DFT results

According to PBEsol, Pt2MnGa (#225) has a density of electronic states g(E) within roughly 0.2 eV on either side of the Fermi level of 0.518 states/eV per atom, a ⟨vF⟩ of 6.036 10⁵ m/s, a degree of spin polarisation around EF of -18.33 % and a maximum site-projected spin moment of 3.671 μB.
At the r2SCAN level, GaBiO4 (P3121) (+1.5% biaxial strain in the (0001) plane) (remark: doubtful) shows a hole effective mass (harmonic mean over directions) of 4.859 mₑ.
According to MACE-MPA-0 (machine-learned potential), ZnSnO3 (R32) has a minimum optical phonon frequency ω_min at the Γ point (imaginary modes negative) of 85.45 cm^-1.
At the r2SCAN level, LaAlSi (#109) (-1% biaxial strain parallel to (001)) shows an E_strain of 1.869 meV per atom and a mean in-plane stress σ∥ (positive = tensile) of -1.350 GPa.